DFT results

r2SCAN run on CuBC4N4 (space group P-43m), -1.6% biaxial strain in the (001) plane finished: energy relative to the unstrained cell = 0.607 meV/atom, mean in-plane stress, positive in tension = -0.383 GPa